With HSE06 (partly with r2SCAN force constants) + T-matrix, we obtain for a niobium-on-gallium substitution in beta-Ga2O3 (space group C2/m, No. 12) (six-fold coordinated Ga site, charge +1, 1 unpaired spin) (remark: not checked against measurements; the defect's scattering is probably a little low; a charged defect's resonance can depend on the cell's size; leaves out scattering by the defect's spin or reorientation) a lowest-lying phonon scattering resonance frequency, phase-shift derived, sharp or broad of 3.2 THz.
With HSE06 (partly with r2SCAN force constants) + T-matrix, we obtain for a lanthanum-on-carbon substitution in 4H-SiC (4H polytype, hexagonal C site, charge state -1, La relaxed off-center) (remark: not checked against measurements; the defect's scattering is probably a little low; a charged defect's resonance can depend on the cell's size; from a small supercell, whose images affect the defect strongly) a lowest-lying phonon scattering resonance frequency, phase-shift derived, sharp or broad of 3.4 THz.
With PBEsol (partly with r2SCAN force constants) + T-matrix, we obtain for a chlorine-on-arsenic substitution in AlAs (charge state +2) (remark: not checked against measurements; the defect's scattering is probably a little low; a charged defect's resonance can depend on the cell's size; rough, as an atom is too loosely held to be harmonic) a lowest-lying phonon scattering resonance frequency, phase-shift derived, sharp or broad of 0.52 THz.
Calculations on interstitial P in zinc-blende GaAs (space group F-43m) (charge +1) with r2SCAN + T-matrix (remark: not checked against measurements; the defect's scattering is probably a little low; a charged defect's resonance can depend on the cell's size) yield a lowest-lying phonon scattering resonance frequency, phase-shift derived, sharp or broad of 1.4 THz.
With r2SCAN + T-matrix, we obtain for the oxygen interstitial in c-BN (q = +1, 1 unpaired spin) (remark: not checked against measurements; the defect's scattering is probably a little low; a charged defect's resonance can depend on the cell's size; leaves out scattering by the defect's spin or reorientation) a lowest-lying phonon scattering resonance frequency, phase-shift derived, sharp or broad of 10 THz.
With r2SCAN + T-matrix, we obtain for the zinc interstitial in GaN (charge state +2) (remark: not checked against measurements; the defect's scattering is probably a little low; a charged defect's resonance can depend on the cell's size) a lowest-lying phonon scattering resonance frequency, phase-shift derived, sharp or broad of 3.1 THz.
With HSE06 (partly with r2SCAN force constants) + T-matrix, we obtain for Pd on Al's site in wurtzite AlN (space group P63mc) (neutral, 3 unpaired electrons) (remark: not checked against measurements; leaves out scattering by the defect's spin or reorientation) a lowest-lying phonon scattering resonance frequency, phase-shift derived, sharp or broad of 3.4 THz.
With HSE06 (partly with r2SCAN force constants) + T-matrix, we obtain for the tungsten interstitial in zincblende GeSi (ordered model, charge q = 0) (remark: not checked against measurements; from a small supercell, whose images affect the defect strongly; the real, disordered material conducts heat much less well) a lowest-lying phonon scattering resonance frequency, phase-shift derived, sharp or broad of 4.5 THz.
With r2SCAN + T-matrix, we obtain for a gallium-on-beryllium substitution in wurtzite BeO (space group P63mc, No. 186) (charge state +1) (remark: not checked against measurements; the defect's scattering is probably a little low; a charged defect's resonance can depend on the cell's size) a lowest-lying phonon scattering resonance frequency, phase-shift derived, sharp or broad of 5.2 THz.
Calculations on a chlorine-on-phosphorus substitution in zincblende AlP (charge state +2) with PBEsol (partly with r2SCAN force constants) + T-matrix (remark: not checked against measurements; the defect's scattering is probably a little low; a charged defect's resonance can depend on the cell's size) yield a lowest-lying phonon scattering resonance frequency, phase-shift derived, sharp or broad of 2.8 THz.
Calculations on a boron-on-indium substitution in InP (charge state q = 0) with r2SCAN + T-matrix (remark: not checked against measurements) yield a lowest-lying phonon scattering resonance frequency, phase-shift derived, sharp or broad of 3.2 THz.
Calculations on a magnesium-on-hafnium substitution in monoclinic HfO2 (charge state -2) with PBEsol (partly with r2SCAN force constants) + T-matrix (remark: not checked against measurements; the defect's scattering is probably a little low; a charged defect's resonance can depend on the cell's size; the host's anharmonic force constants fit less well than usual) yield a lowest-lying phonon scattering resonance frequency, phase-shift derived, sharp or broad of 4.5 THz.
With HSE06 (partly with r2SCAN force constants) + T-matrix, we obtain for a phosphorus-on-oxygen substitution in rutile SnO2 (space group P42/mnm, No. 136) (net charge +3, off-centre P in the optimised geometry, akin to an interstitial with an adjacent vacancy) (remark: not checked against measurements; the defect's scattering is probably a little low; a charged defect's resonance can depend on the cell's size) a lowest-lying phonon scattering resonance frequency, phase-shift derived, sharp or broad of 2.2 THz.
With r2SCAN + T-matrix, we obtain for Sb on B's site in cubic BAs (space group F-43m) (charge +2) (remark: not checked against measurements) a lowest-lying phonon scattering resonance frequency, phase-shift derived, sharp or broad of 3.1 THz.
Calculations on a substitutional nitrogen dopant in C (space group Fd-3m, No. 227) (charge state -1) with PBEsol (partly with r2SCAN force constants) + T-matrix (remark: not checked against measurements; from a small supercell, whose images affect the defect strongly) yield a lowest-lying phonon scattering resonance frequency, phase-shift derived, sharp or broad of 14 THz.
With PBEsol (partly with r2SCAN force constants) + T-matrix, we obtain for Cr on Ge's site in diamond-cubic Ge (space group Fd-3m) (charge -1, 3 unpaired electrons) (remark: not checked against measurements; leaves out scattering by the defect's spin or reorientation; from a small supercell, whose images affect the defect strongly; the host's gap nearly or wholly closes in this functional) a lowest-lying phonon scattering resonance frequency, phase-shift derived, sharp or broad of 1.1 THz.